First-principles data

At the DFT-PBE level, H₄MnO₂BrCl (space group Cm, #8) (remark: doubtful) shows a mean electron mass of 2.47 electron masses.
At the DFT-PBEsol level, In₄AlP₅ (space group R3m, #160) shows a mean electron mass of 0.06 electron masses.
According to r2SCAN+rVV10, BiSb₅Se₂Te₇ (space group Cm, #8) (remark: doubtful: the gap is so narrow that the bands may be inverted) has a mean electron mass of 0.16 electron masses.
At the DFT-PBE level, YSc₃In₄O₁₂ (space group R3, #146) shows a mean electron mass of 0.39 electron masses.